Computed values

KBaBi2O6 in I-42m was studied in G0W0 from r2SCAN, where its G0W0/r2SCAN relative band narrowing at E_F equals -11 %, its G0W0 occupied bandwidth (r2SCAN starting point) equals 14.54 eV and its quasiparticle renormalization factor Z at E_F from G₀W₀ on top of r²SCAN equals 0.668.

Within G0W0 from r2SCAN, Li2Ca3N6 in P63/mcm is found to have a G0W0/r2SCAN relative band narrowing at E_F of 3 %, a G0W0 occupied bandwidth (r2SCAN starting point) of 2.49 eV and a quasiparticle renormalization factor Z at E_F from G₀W₀ on top of r²SCAN of 0.569.

Within G0W0 from r2SCAN, GeNb5Se8 in C2/m is found to have a G0W0/r2SCAN relative band narrowing at E_F of 1 %, a G0W0 occupied bandwidth (r2SCAN starting point) of 6.83 eV and a quasiparticle renormalization factor Z at E_F from G₀W₀ on top of r²SCAN of 0.676.

Within G0W0 from r2SCAN, CSnZr2 MAX phase is found to have a G0W0/r2SCAN relative band narrowing at E_F of 0.00 %, a G0W0 occupied bandwidth (r2SCAN starting point) of 5.78 eV and a quasiparticle renormalization factor Z at E_F from G₀W₀ on top of r²SCAN of 0.74.

Sr5Nb5O17 (strontium niobium oxide) in Pnnm was studied in G0W0 from r2SCAN, where its G0W0/r2SCAN relative band narrowing at E_F equals -8 %, its G0W0 occupied bandwidth (r2SCAN starting point) equals 0.65 eV and its quasiparticle renormalization factor Z at E_F from G₀W₀ on top of r²SCAN equals 0.602.

Within G0W0 from r2SCAN, GeSb3Se6 in R3 is found to have a G0W0/r2SCAN relative band narrowing at E_F of -9 %, a G0W0 occupied bandwidth (r2SCAN starting point) of 5.08 eV and a quasiparticle renormalization factor Z at E_F from G₀W₀ on top of r²SCAN of 0.657.

AsTe5Zr4 in C2/m was studied in G0W0 from r2SCAN, where its G0W0/r2SCAN relative band narrowing at E_F equals -4 %, its G0W0 occupied bandwidth (r2SCAN starting point) equals 5.95 eV and its quasiparticle renormalization factor Z at E_F from G₀W₀ on top of r²SCAN equals 0.699.

cubic O3SrV in Pm-3m was studied in G0W0 from r2SCAN, where its G0W0/r2SCAN relative band narrowing at E_F equals 11 %, its G0W0 occupied bandwidth (r2SCAN starting point) equals 1.30 eV and its quasiparticle renormalization factor Z at E_F from G₀W₀ on top of r²SCAN equals 0.509.

the Zr-Ti compound ZrTi2 in P6/mmm was studied in G0W0 from r2SCAN, where its G0W0/r2SCAN relative band narrowing at E_F equals 9 %, its G0W0 occupied bandwidth (r2SCAN starting point) equals 6.19 eV and its quasiparticle renormalization factor Z at E_F from G₀W₀ on top of r²SCAN equals 0.65.

Within G0W0 from r2SCAN, TlSn2Te3 (thallium tin telluride) in Immm is found to have a G0W0/r2SCAN relative band narrowing at E_F of 0.00 %, a G0W0 occupied bandwidth (r2SCAN starting point) of 7.84 eV and a quasiparticle renormalization factor Z at E_F from G₀W₀ on top of r²SCAN of 0.727.

KSn4S8 (potassium tin sulfide) in C2/m was studied in G0W0 from r2SCAN, where its G0W0/r2SCAN relative band narrowing at E_F equals -6 %, its G0W0 occupied bandwidth (r2SCAN starting point) equals 0.42 eV and its quasiparticle renormalization factor Z at E_F from G₀W₀ on top of r²SCAN equals 0.634.

Within G0W0 from r2SCAN, Ba5Br5Ge in C2/m is found to have a G0W0/r2SCAN relative band narrowing at E_F of -3 %, a G0W0 occupied bandwidth (r2SCAN starting point) of 0.43 eV and a quasiparticle renormalization factor Z at E_F from G₀W₀ on top of r²SCAN of 0.595.

Within G0W0 from r2SCAN, PbTa3S6 in P63/mcm is found to have a G0W0/r2SCAN relative band narrowing at E_F of -4 %, a G0W0 occupied bandwidth (r2SCAN starting point) of 7.10 eV and a quasiparticle renormalization factor Z at E_F from G₀W₀ on top of r²SCAN of 0.661.

Within G0W0 from r2SCAN, In3Te2 (indium telluride) in R-3m is found to have a G0W0/r2SCAN relative band narrowing at E_F of -2 %, a G0W0 occupied bandwidth (r2SCAN starting point) of 7.61 eV and a quasiparticle renormalization factor Z at E_F from G₀W₀ on top of r²SCAN of 0.718.

Li2LaNb2O7 (lithium lanthanum niobium oxide) in I4/mmm was studied in G0W0 from r2SCAN, where its G0W0/r2SCAN relative band narrowing at E_F equals -17 %, its G0W0 occupied bandwidth (r2SCAN starting point) equals 1.52 eV and its quasiparticle renormalization factor Z at E_F from G₀W₀ on top of r²SCAN equals 0.57.

KNb4O4F2 in P4/mmm was studied in G0W0 from r2SCAN, where its G0W0/r2SCAN relative band narrowing at E_F equals -1 %, its G0W0 occupied bandwidth (r2SCAN starting point) equals 8.93 eV and its quasiparticle renormalization factor Z at E_F from G₀W₀ on top of r²SCAN equals 0.64.